Calculated properties

rev-vdW-DF2 gives the (11-20) surface of PdCsO₆I (P312) (10.3 Å film) (remark: doubtful: it includes the strain energy of another functional's geometry) a surface energy γ of 1.1 J m⁻².
PET-OMAD-S (machine-learned potential) gives the (10-11) surface of intermetallic CaMg₆Zn₆ (P6/mmm) (12.6 Å film) a surface energy γ of 0.8 J m⁻².
PBEsol predicts that the (11-20) surface of Hf₄AuZnN₂ (hafnium gold zinc nitride) (P-6m2) (6.4 Å film) has a surface energy γ of 2.0 J m⁻².
HSE06 gives the (010) surface of LaAu₃Ge (lanthanum gold germanide) (Cm) (13.0 Å film) (remark: doubtful: it includes the strain energy of another functional's geometry) a surface energy γ of 1.0 J m⁻².
optPBE-vdW gives the (100) surface of AgSbS₂ (Pnma) (12.4 Å film) (remark: doubtful: it includes the strain energy of another functional's geometry) a surface energy γ of 0.4 J m⁻².
HSE06 predicts that the (110) surface of Pd₂GeSi (P4mm) (4.8 Å film) (remark: doubtful: it includes the strain energy of another functional's geometry) has a surface energy γ of 0.7 J m⁻².
LDA gives the (010) surface of Be2ZnSe3 (Cc) (5.6 Å film) (remark: doubtful: it includes the strain energy of another functional's geometry) a surface energy γ of 0.8 J m⁻².
PET-OMat-S (machine-learned potential) predicts that the (100) surface of LaFeSn3 (I4mm) (7.0 Å film) has a surface energy γ of 0.8 J m⁻².